| Formula | Symmetry | Method | Magnetic moment [μB per atom] |
|---|---|---|---|
| tetragonal LiMoSi | P4/nmm | GGA-PBEsol | 0.00 |